Measurements on bulk CdS (sphalerite, F-43m) find a band gap of 2.42 eV (298 K). When the zinc-blende CdS (110) surface (F-43m) (18.6 Å thick) is calculated with HSE06@PBE, the calculated smallest direct gap is 2.250 eV.